Calculated properties

With HSE06 on r²SCAN geometries, we obtain for an O atom (neighbours Ga at 1.85 Å (which has 5 O), Ga at 2.03 Å (4 O), Zn at 2.04 Å (5 O), In at 2.15 Å (6 O); 2.8 Å from the defect) at an O vacancy (charge +1; the missing O was bonded to 2 Ga; nearest metals Ga at 1.9 Å, Ga at 2.4 Å, Zn at 2.7 Å, Ga at 2.9 Å and Zn at 3.0 Å) in amorphous In-Ga-Zn-O (In:Ga:Zn = 1:4:1) (remark: not checked against measurements; a learned potential made the glass; this form is never the stable one in HSE06) a ¹⁷O isotropic hfcc of -78.2 MHz, a smallest-magnitude ¹⁷O A-tensor principal component of -69.1 MHz, a ¹⁷O HFC tensor principal value of intermediate magnitude of -69.1 MHz and a ¹⁷O hyperfine principal value (largest in magnitude) of -96.5 MHz.
Calculations on the gas-phase reaction NiCp(allyl) → NiCp + allyl with PBE0-D3(BJ) yield a shortest Ni-C bond to the ligand that leaves, measured in the reactant before dissociation of 1.918 Å, a largest Ni-C separation between the centre and the leaving ligand in the reactant of 1.974 Å, a total Wiberg-Mayer bond index to the leaving ligand of 1.35, a Bader charge of the leaving ligand in the reactant of -0.21 e and a D_e (frozen fragment geometries) of 356 kJ mol⁻¹.
With hybrid DFT (HSE06), we obtain for a Sn_{Se} center in α-GeSe (remark: a charge may not be stable) a ZPL (h⁺ capture at q = -1) of 0.81 eV, a reorganization energy for hole capture by the q = -1 defect of 0.19 eV, a mean phonon energy E_ph for capture of a hole by the -1 charge state of 16 meV, a Huang–Rhys factor S (lower bound, hole capture, q = -1) of 11.8, a classical barrier height E_b for nonradiative h⁺ capture at q = -1 of 0.52 eV and a PL peak position for radiative hole capture by the -1 charge state of 0.62 eV.
With r²SCAN+rVV10//rev-vdW-DF2, we obtain for decomposition of adsorbed Al(CH2CHCH2)(CH3)2 to adsorbed Al(CH2CHCH2)(CH3) and adsorbed CH3 on Al/Co-terminated CoAl(110) (remark: the same calculation in rev-vdW-DF2 missed its lab check; a bond is so stretched that an adsorbate may be little more than its pieces; the path may not begin at the reactant's pose; the slab's lower magnetic state isn't used) an activation barrier relative to the adsorbed reactant of 0.22 eV.
Calculations on a Ge_{i} center in zincblende Si0.5Ge0.5 [F-43m] (ordered alloy, total magnetic moment 1 μB for q = +1 and 0 μB for q = 0, metastable configuration for q = +1) with DD-r²SCAN + one-dimensional multiphonon theory with HSE06 coupling (remark: one charge is never the lowest (negative U); the same atoms are lower as another defect; one vibration describes it poorly; such values missed their lab check badly, and real capture can be far faster) yield a direct NMP hole capture cross section, 300 K, charge state 0 of 6.6e-15 cm².
With ωB97M-V//ωB97X-D3(BJ), we obtain for the gas-phase dissociative electron attachment e⁻ + VCl3(NMe2) → VCl2(NMe2)⁻ + Cl (remark: not checked against measurements) a 0 K thermochemical limit for the reaction of 1.29 eV.
With a collision-limit estimate on r²SCAN-D4//PBE0-D3(BJ), we obtain for the gas-phase reaction GaMe2(OH) → GaMe(OH) + Me (remark: not checked against measurements) a log10(k∞,max/s⁻¹) at 200 °C of -13.4, a log10(k∞,max/s⁻¹) at 300 °C of -7.9 and a log10(k∞,max/s⁻¹) at 400 °C of -4.0.
With ωB97X-D3(BJ), we obtain for gaseous Zn(OH)2⁺ (doublet, cation of: dihydroxozinc) a net Hirshfeld charge on the Zn atom of 0.85 e, a minimum Hirshfeld fragment charge q(OH) of one hydroxo ligand of -0.15 e, a max. Hirshfeld charge per OH ligand of 0.29 e, a spin population (Hirshfeld) of the zinc atom of 0.02, a lowest Hirshfeld fragment spin population of a hydroxo (OH) ligand of 0.09 and a highest Hirshfeld spin population of any OH ligand of 0.88.
With ωB97X-D3(BJ), we obtain for gaseous PH(OMe)⁺ (singlet, cation of: hydrido(methoxo)phosphorus) a P–H distance (center to ligand) of 1.424 Å, an internuclear separation R(P–O) of 1.538 Å and a hydrogen–phosphorus–oxygen angle of 96 deg.
With transition-state theory on optB88-vdW//r²SCAN+rVV10, we obtain for the reaction N-H* + Ru(cymene)(chd) → N-Ru(chd)(cymene·H)* (Ru(cymene)(chd) = (1,3-cyclohexadiene)(p-cymene)ruthenium) on AlN(0001) fully covered by NH2 and NH3 in a 3:1 ratio, one per top Al site (A = 1.00 nm², P = 10 Pa) (remark: r2SCAN+rVV10 missed its lab check on sticking probabilities; a lower path may exist; crowded by its periodic images; the polar slab has an unscreened field; with estimated vibrations) a common logarithm of the forward reaction rate coefficient (per second, from the adsorbed state) at 250 °C of -11.1.
With transition-state theory on optB88-vdW//r²SCAN+rVV10, we obtain for tricarbonyl(trimethylenemethane)ruthenium adsorbed on a full inhibitor layer of (dimethylamino)trimethylsilane (bound by SiMe3(NMe2) + H* → SiC3H9* + C2H7N; 2.5 per nm²), less one molecule per cell, on amorphous-like RuO2 layer on Ru(0001) with 3.8 surface OH per nm² (modelling Ru's native oxide) (A = 1.57 nm², P = 10 Pa) (remark: not checked against measurements; its electronic state is in doubt; one patch of a glass that a learned potential made; with estimated vibrations) a common logarithm of the fraction of sites occupied by the intact molecule at equilibrium at 250 °C, disregarding reactions of -8.0.
Calculations on N2 adsorbed on (112)-oriented, Si-terminated tetragonal MoSi2 after prior adsorption of 9.7 N atoms/nm² (surface cell area 1.24 nm²) with r²SCAN+rVV10//rev-vdW-DF2 (remark: the same calculation in rev-vdW-DF2 missed its lab check on clean surfaces; the surface itself rearranges; the layer has a lower arrangement that the search missed; may include a further rebuilding of the surface) yield an adsorption energy E_ads (negative = bound) of -0.22 eV and a change in E_ads with respect to the pristine surface (positive = less strongly bound) of -0.10 eV.
With hybrid DFT (HSE06), we obtain for C_{Si}-Ge_{Si} in alpha-quartz SiO2 (charge +1, spin 1/2, about C1 symmetry, nucleus: Si with 4 O at 1.61 to 1.62 Å, 3.49 Å from the atom with the most spin) a local spin population from Voronoi analysis of 0.000 electrons.
With r²SCAN+rVV10, we obtain for GaN(0001), with NH2 on three in four of the top Ga atoms and NH3 on the rest, after replacing 1.0 NH2 per nm² by F (1.05 nm² cell) (remark: the polar slab has an unscreened field) a ⟨q_Bader⟩ before modification, surface Ga sites taking up 1 added F of 1.67 e, a ⟨q_Bader⟩ after modification, surface Ga coordinated by 1 added F of 1.76 e, an initial mean bond distance to back-bonded N neighbours, intact bonds, for surface Ga that takes up 1 added F of 1.949 Å and an average length of the unbroken Ga–N back bonds after surface modification, for surface Ga atoms with 1 added F attached of 1.921 Å.
Calculations on a Na_{Ga} center in GaInZnO4 [R3m] (ordered structure, charge state -2, phonon-carrier scattering neglected, directionally averaged) with PBEsol (partly with r²SCAN force constants) + T-matrix and Boltzmann transport (remark: the same calculation in r2SCAN missed its lab check on dopants that give free carriers; the defect's scattering is probably a little low; the real, disordered material conducts heat much less well) yield a n_defect for a 10% reduction in κ_L at room temperature of 5.8e+19 cm^-3.
With DFT (r2SCAN), we obtain for Mg and Zr co-doped wurtzite AlN (16.7% and 16.7% of cation sites, respectively) ((0001) film, biaxial strain ε = +3%, one quasi-random cation arrangement in an Al32Mg8Zr8N48 cell) (remark: the same calculation in r2SCAN+rVV10 missed its lab check) an electromechanical coupling coefficient k_t² of 33.4 %.
Calculations on CH3 on Si-terminated RhSi(011) (MnP prototype, axes b < a < c) with detailed balance with unit sticking on rev-vdW-DF2 (remark: this method missed its lab check on binding energies) yield a log10(k_d/s⁻¹) for desorption at 200 °C of -10.8, a log10(k_d/s⁻¹) for desorption at 300 °C of -6.2 and a log10(k_d/s⁻¹) for desorption at 400 °C of -3.0.
Calculations on Si3Ge (P-4m2) with a substitutional Sb concentration of 3.8×10²⁰/cm³ (3.12% of Ge lattice sites) (long-range-ordered alloy, regularly spaced neutral dopants, constrained to the pristine r2SCAN cell, no SO coupling) with LAK on r²SCAN geometries (remark: not checked against measurements; the sampled k-points may miss some valleys) yield a Fermi level position above the CBM of 0.276 eV.
With DFT (r2SCAN), we obtain for Ru substituting for Al at the coincidence interface of RuAl(110) with Ti-terminated TiN(111) (minimum-energy site, 1 antisite/1.64 nm², supercell matching 13:21 surface cells, rotation θ = 11.3°, ε(TiN) = 1.7%, -1.2%) (remark: an idealized interface, with no sites tried inside the TiN) a shortest Ru-Ti bond length at the antisite atom of 2.42 Å, a minimum Ru-Ru interatomic distance measured from the antisite atom of 2.55 Å, a shortest Ru-Al bond length at the antisite atom of 2.88 Å, a Bader partial charge of the Ru antisite defect atom of -0.47 e, a Hirshfeld local moment of the Ru antisite of 0.49 μB and a volume of the Voronoi polyhedron around the Ru antisite atom of 14.3 Å3.
With LAK on r²SCAN geometries, we obtain for an O atom (bonded to 3 In and 1 Zn at 1.98 to 2.18 Å) in a-In-Zn-O (cation ratio In:Zn = 1:1) (quenched, defect-free, sample ID 1) (remark: such values missed their lab check; a learned potential made the glass) a NQCC C_Q for ¹⁷O of 1.64 MHz.
Calculations on the elementary step cyclo[CH2CH2CH2CHCH]_ads → cyclo[CH2CH2CHCHCH]_ads + H_ads at the Si-terminated NbSi2(10-12) surface with r²SCAN+rVV10//rev-vdW-DF2 (remark: not checked against measurements) yield a reaction energy relative to isolated adsorbed species, without coadsorbate interactions of -0.14 eV.
Calculations on a Ti_{La} center in A-type La2O3 (charge-state-specific ground-state geometry) with DD-r²SCAN (remark: the supercell may bias an open shell's anisotropy; not checked against measurements) yield a dE_f/dε for biaxial strain in the (001) plane, tension positive, q = 0 of 153 meV/%, a strain derivative of the defect formation energy for uniaxial stress along [100] (tensile strain positive), charge state 0, minimum over defect orientations of 22 meV/% and a highest slope of formation energy vs. tensile strain among defect orientations, uniaxial stress along [100], charge 0 of 33 meV/%.
Calculations on the reaction SiH2Cl2(g) + H* → SiH2Cl* + HCl(g) (exchange with a surface group; the two bonds swap partners) at a surface Si atom on H-covered (0001) surface of 4H-SiC (0.98 nm² surface cell) with transition-state theory on ωB97M-V//r²SCAN+rVV10 with a CCSD(T) cluster correction (remark: not checked against measurements) yield a log10 of the number of barrier crossings per second per free site from the gas at 1 Torr, 1100 °C of -9.2, a log10 of the number of barrier crossings per second per free site from the gas at 1 Torr, 1350 °C of -7.4 and a log10 of the number of barrier crossings per second per free site from the gas at 1 Torr, 1600 °C of -6.0.
Calculations on the gas-phase oxidative addition Pt(acac)2 + H2 → PtH2(acac)2 (acac: acetylacetonate) with r²SCAN-D4//ωB97X-D3(BJ) (remark: the same calculation in ωB97M-V missed its lab check on transition metals' reaction enthalpies) yield a heat of reaction ΔH at 298 K of -10.1 kJ mol⁻¹.